| Compound | Space group | Case | Method | Remark | Highest-frequency Γ mode without LO–TO splitting [cm^-1] |
|---|---|---|---|---|---|
| InAlSc2Y2Sb6 | P2/m, No. 10 | - | MACE-MPA-0 (machine-learned potential) | without LO-TO splitting | 183 |
| VPtNi | Pmmm | - | PBEsol | without LO-TO splitting | 284 |
| GeTeO4 | Cmmm, No. 65 | - | PBE | without LO-TO splitting | 657 |
| ordered Sn0.25Si0.75C | P-43m, No. 215 | -2.4% strain applied along the [111] axis | LDA | without LO-TO splitting | 817 |